DFT results

| Crystal | System | Theory | Remark | Isotropic ⁶⁹Ga hyperfine coupling [MHz] | Principal ⁶⁹Ga hyperfine value (smallest in size) [MHz] | Principal ⁶⁹Ga hyperfine value (middle in size) [MHz] | Principal ⁶⁹Ga hyperfine value (largest in size) [MHz] |
|---|---|---|---|---|---|---|---|
| amorphous InGaZnO₄ | Ga atom (neighbours O at 1.83, 1.83, 1.86 and 1.89 Å; nearest metal Zn at 2.92 Å; 4.07 Å from the defect) at interstitial H (charge 0; as H on metal; nearest metals Zn at 1.8 Å, Zn at 2.7 Å, Ga at 3.0 Å, Ga at 3.3 Å and Ga at 3.3 Å) | r2SCAN meta-GGA | a learned potential made the glass; this method's Ga and In couplings were 30 to 70% too small in two measured radicals; the isotropic part lacks core polarization; this form is never the stable one in HSE06 | 5.8 | 1.5 | 2.6 | 13.4 |
| amorphous Ga2O3 | Ga atom (neighbours O at 1.86, 1.88, 1.89 and 1.92 Å; nearest metal Ga at 2.99 Å; 3.99 Å from the defect) at an O vacancy holding one H (charge 0; as H on metal; the missing O was bonded to 3 Ga; nearest metals Ga at 1.2 Å, Ga at 1.8 Å, Ga at 2.5 Å, Ga at 3.1 Å and Ga at 3.2 Å) | HSE06 on r2SCAN geometries | not checked against measurements; a learned potential made the glass; this method's Ga and In couplings were 30 to 70% too small in two measured radicals; the isotropic part lacks core polarization; this form is never the stable one in HSE06 | 34.3 | 32.1 | 33.0 | 37.7 |
| amorphous Ga-Zn-O with Ga:Zn = 5:1 | Ga atom (neighbours O at 1.82, 1.83 and 1.84 Å; nearest metal Ga at 2.80 Å; 1.68 Å from the defect) at an O vacancy holding one H (charge 0; as H on metal; the missing O was bonded to 2 Ga and 1 Zn; nearest metals Ga at 1.7 Å, Ga at 1.8 Å, Zn at 2.4 Å, Ga at 2.9 Å and Ga at 3.1 Å) | r2SCAN meta-GGA | not checked against measurements; a learned potential made the glass; this method's Ga and In couplings were 30 to 70% too small in two measured radicals; the isotropic part lacks core polarization; this form is never the stable one in HSE06 | 520 | 466 | 472 | 623 |